crystal	symmetry	system	method	result
TeSe2	P4_12_12	-	PET-MAD-S 1.6 (machine-learned potential)	mean atomic volume 31.1 Å³/atom
Sr2ZrSnO6	P2_1/c	-	r²SCAN+rVV10	computed minimum vertical band gap 4.859 eV
Mn2B2Ge	Cmmm	-	PBEsol+DMFT	long-time d-shell moment in the paramagnet (maximum over sites) 0.743 μB; largest equal-time local magnetic moment of any d shell 1.988 μB; quasiparticle mass enhancement factor m*/m_b 1.976
Mo3Pt3Co2	Pmm2	+1.5% [001]/[100] shear strain	rMS-RPBEl	N(E) within ~0.2 eV of E_F 0.797 states/eV per atom; spin polarization P close to the Fermi level -15.13 %; largest single-site spin moment (m_max) 1.706 μB